crystal & system & method & remark & result \\
\hline
Li–F pair (neutral atoms, isolated) & lowest state found, E(AB) − E(A) − E(B) & scalar-relativistic r2SCAN & not checked against measurements & interaction energy (0.25 Å apart) 433.2 eV; interaction energy (0.3 Å apart) 285.3 eV; interaction energy (0.35 Å apart) 196.4 eV; interaction energy (0.4 Å apart) 140.9 eV; interaction energy (0.45 Å apart) 105.4 eV; interaction energy (0.5 Å apart) 81.96 eV \\
Si–Bi pair (neutral atoms, isolated) & lowest state found, E(AB) − E(A) − E(B) & scalar-relativistic LDA & not checked against measurements & interaction energy (0.6 Å apart) 973.4 eV; interaction energy (0.7 Å apart) 588.3 eV; interaction energy (0.8 Å apart) 360.4 eV; interaction energy (0.9 Å apart) 223.4 eV \\
S–Pd pair (neutral atoms, isolated) & lowest state found, E(AB) − E(A) − E(B) & scalar-relativistic MP2 & not checked against measurements & interaction energy (0.25 Å apart) 7921.4 eV; interaction energy (0.3 Å apart) 5255.4 eV; interaction energy (0.35 Å apart) 3653.4 eV; interaction energy (0.4 Å apart) 2552.3 eV; interaction energy (0.45 Å apart) 1825.3 eV; interaction energy (0.5 Å apart) 1341.1 eV \\
Be–O pair (neutral atoms, isolated) & lowest state found, E(AB) − E(A) − E(B) & scalar-relativistic ωB97M-V & not checked against measurements & interaction energy (1.2 Å apart) -4.210 eV \\
Al–Y pair (neutral atoms, isolated) & lowest state found, E(AB) − E(A) − E(B) & scalar-relativistic ωB97M-V & not checked against measurements & interaction energy (0.2 Å apart) 9531.7 eV; interaction energy (0.25 Å apart) 5896.0 eV; interaction energy (0.3 Å apart) 3839.6 eV; interaction energy (0.35 Å apart) 2631.4 eV; interaction energy (0.4 Å apart) 1887.2 eV; interaction energy (0.45 Å apart) 1397.7 eV \\
Zn–Sr pair (neutral atoms, isolated) & lowest state found, E(AB) − E(A) − E(B) & scalar-relativistic ωB97M-V & not checked against measurements & interaction energy (0.25 Å apart) 11531.2 eV; interaction energy (0.3 Å apart) 7445.2 eV; interaction energy (0.35 Å apart) 4973.4 eV; interaction energy (0.4 Å apart) 3476.5 eV; interaction energy (0.45 Å apart) 2482.5 eV; interaction energy (0.5 Å apart) 1813.4 eV \\
an isolated pair of neutral Li and Xe atoms & lowest electronic state found, relative to the separate atoms & scalar-relativistic LDA & not checked against measurements & interaction energy (2.4 Å apart) 0.270 eV; interaction energy (2.6 Å apart) 0.109 eV; interaction energy (2.8 Å apart) 0.031 eV; interaction energy (3 Å apart) -0.009 eV; interaction energy (3.25 Å apart) -0.034 eV; interaction energy (3.5 Å apart) -0.046 eV \\
Fe–Bi pair (neutral atoms, isolated) & lowest state found, E(AB) − E(A) − E(B) & scalar-relativistic CCSD(T) & not checked against measurements; lacks spin-orbit coupling, which matters here & interaction energy (1.8 Å apart) 5.598 eV; interaction energy (2 Å apart) 1.469 eV; interaction energy (2.2 Å apart) -0.255 eV; interaction energy (2.4 Å apart) -0.742 eV \\